{"compound": "InGaZnO4 in the amorphous state", "system": "O atom (bonded to 2 In, 1 Ga and 1 Zn; 3.13 Å from the defect) at an O vacancy (charge 0; the missing O was bonded to 3 In and 1 Ga; nearest metals In at 1.7 Å, In at 2.2 Å, Ga at 2.2 Å, In at 2.3 Å and Ga at 3.5 Å)", "method": "r2SCAN", "remark": "such values missed their lab check; a learned potential made the glass; it may ionize in a larger cell", "¹⁷O quadrupole coupling constant (C_Q) [MHz]": 1.17, "EFG asymmetry parameter η": 0.71}